Simulation summary

(100) monoclinic AlNbO4 surface (space group C2/m), 17.5 Å thick
functional: PBE0@PBE
calculated VBM–CBM gap: 5.89 eV